DFT results

MgN2Ti (R-3m, no. 166) was studied in DD-r²SCANH, where its calculated electronic band gap equals 1.24 eV. Mn5PdS8 (C2/m) was studied in HSE06, where its calculated electronic band gap equals 0.00 eV.